Simulation summary

Within r2SCAN+rVV10, KAgZn3S2O2 (Cm, #8) (remark: doubtful) is found to have a hole effective mass (harmonic mean over directions) of 0.805 m_e.
Within GAM, Li3BaSr2P3 (R32, #155) (remark: doubtful) is found to have a hole effective mass (harmonic mean over directions) of 0.705 m_e.
RbGaBr2Cl (P-1) was studied in PBEsol (remark: doubtful), where its hole effective mass (harmonic mean over directions) equals 1.807 m_e.
Within PBEsol, LiScTe2 (P-3m1) is found to have a hole effective mass (harmonic mean over directions) of 0.252 m_e, a VRH shear modulus G of 27.23 GPa, a Hill-averaged Young's modulus of 66.19 GPa, an elastic constant C11 of 80.99 GPa and an elastic constant C12 of 26.70 GPa.